DFT results

Compound & Case & Theory & Remark & Conduction band minimum below the vacuum level [eV] \\
\hline
Pt3TeS4Se & neutral Se-on-S antisite defect (site 2 of 2) in a sheet, 36-atom cell & r2SCAN+rVV10 & doubtful & 4.00 \\